First-principles data

Formula, Case, Method, Effective coordination of Cl atoms, Average bond distance of Cl to its bonded neighbors [Å]
antipolar orthorhombic (Pbca) ZrO2 with Sc on 3.12% of the cation sites and Cl on 1.56% of the anion sites, "stress-free, one quasi-random Zr31ScO63Cl cell", r²SCAN+rVV10, 3.0, 2.454